- α-cristobalite SiO<sub>2</sub>(101) slab with 4.9 surface F per nm² plus 2 F in place of each of 3.7 O per nm², 1.63 nm^2 surface supercell: rev-vdW-DF2//r2SCAN+rVV10 shift of the vacuum level from the unmodified surface (against the potential deep in the slab) 0.12 eV
- bare buckled-dimer Si(100), p(2×2) cell, following HCl adsorption to 3.4 × 10¹⁴ molecules cm⁻², 1.18 nm^2 surface supercell: HSE06//r2SCAN+rVV10 (remark: r2SCAN+rVV10 missed its lab check on level shifts) shift of the vacuum level from the unmodified surface (against the potential deep in the slab) 0.35 eV
- (111)-oriented bixbyite-phase In<sub>2</sub>O<sub>3</sub> with HF adsorbed on its previously bare surface at an areal density of 0.6 nm⁻², 1.78 nm^2 surface supercell: rev-vdW-DF2//r2SCAN+rVV10 shift of the vacuum level from the unmodified surface (against the potential deep in the slab) -0.12 eV
- α-Al<sub>2</sub>O<sub>3</sub>(0001) (initially bare) after replacement of 2.9 O/nm² with 2 Br per O, 1.37 nm^2 surface supercell: HSE06//r2SCAN+rVV10 (remark: a rebuilt layer, which a real surface needn't reach) shift of the vacuum level from the unmodified surface (against the potential deep in the slab) 3.15 eV
- a rearranged form of bare monoclinic HfO2(001), after adsorbing 2.8 HCl per nm², 1.05 nm² cell: rev-vdW-DF2//r2SCAN+rVV10 shift of the vacuum level from the unmodified surface (against the potential deep in the slab) 0.06 eV
- a rearranged form of fluorinated monoclinic ZrO2(-111), with F, after adsorbing 3.0 HF per nm², 1.33 nm² cell: r2SCAN+rVV10 (remark: a rebuilt layer, which a real surface needn't reach) shift of the vacuum level from the unmodified surface (against the potential deep in the slab) -0.07 eV
- bare anatase TiO<sub>2</sub>(101) after bromine-for-oxygen substitution (0.9 O nm⁻² replaced, Br:O exchange ratio 2:1), 1.16 nm^2 surface supercell: r2SCAN+rVV10 shift of the vacuum level from the unmodified surface (against the potential deep in the slab) 0.50 eV
- initially bare a-InGaZnO<sub>4</sub> after replacement of 7.7 O/nm² with F (2 F per O replaced), 1.16 nm^2 surface supercell: r2SCAN+rVV10 (remark: a rebuilt layer, which a real surface needn't reach; one patch of a glass that a learned potential made) shift of the vacuum level from the unmodified surface (against the potential deep in the slab) 1.25 eV
- surface formed by adsorbing HBr on bare AlN(10-10) at an areal density of 1.1 nm⁻², 0.93 nm^2 surface supercell: HSE06//r2SCAN+rVV10 shift of the vacuum level from the unmodified surface (against the potential deep in the slab) 0.64 eV
- β-Si<sub>3</sub>N<sub>4</sub> (10-10) facet taken from the bare state to a loading of 1.5 adsorbed HCl per nm², 1.32 nm^2 surface supercell: rev-vdW-DF2//r2SCAN+rVV10 (remark: a rebuilt layer, which a real surface needn't reach) shift of the vacuum level from the unmodified surface (against the potential deep in the slab) -0.42 eV
- H adsorbed on clean InP(110), coverage 8.2 nm⁻², 1.47 nm^2 surface supercell: rev-vdW-DF2//r2SCAN+rVV10 (remark: r2SCAN+rVV10 missed its lab check on level shifts) shift of the vacuum level from the unmodified surface (against the potential deep in the slab) -0.13 eV
- (010)-oriented β-Ga<sub>2</sub>O<sub>3</sub> with a hydroxylated surface (5.8 bridging and 5.8 terminal OH per nm²), treated with HCl to an adsorbed density of 2.9 nm⁻², 1.37 nm^2 surface supercell: rev-vdW-DF2//r2SCAN+rVV10 shift of the vacuum level from the unmodified surface (against the potential deep in the slab) 0.40 eV
- F-substituted GaN(0001) (5.7 NH<sub>2</sub> replaced per nm², top Ga initially 75% NH<sub>2</sub>-capped and 25% NH<sub>3</sub>-capped), 1.05 nm^2 surface supercell: RPBE//r2SCAN+rVV10 (remark: the polar slab has an unscreened field) shift of the vacuum level from the unmodified surface (against the potential deep in the slab) 0.99 eV
- initially bare Ge(100), with buckled dimers (p(2×2)), after adsorbing 1.6 H per nm², 1.28 nm² cell: rev-vdW-DF2//r2SCAN+rVV10 (remark: r2SCAN+rVV10 missed its lab check on level shifts) shift of the vacuum level from the unmodified surface (against the potential deep in the slab) 0.00 eV
- initially bare diamond(100), with symmetric dimers (2×1), after adsorbing 4.0 O per nm², 1.01 nm² cell: r2SCAN+rVV10 (remark: a rebuilt layer, which a real surface needn't reach; its electronic state is in doubt; r2SCAN+rVV10's magnetism here may be an artefact; this method missed its lab check on level shifts) shift of the vacuum level from the unmodified surface (against the potential deep in the slab) 1.03 eV
- HF/α-MoO<sub>3</sub>(010) adsorption system (7.0 molecules nm⁻², initially clean surface), 1.29 nm^2 surface supercell: rev-vdW-DF2//r2SCAN+rVV10 (remark: a rebuilt layer, which a real surface needn't reach; the slab may be too thin) shift of the vacuum level from the unmodified surface (against the potential deep in the slab) -0.49 eV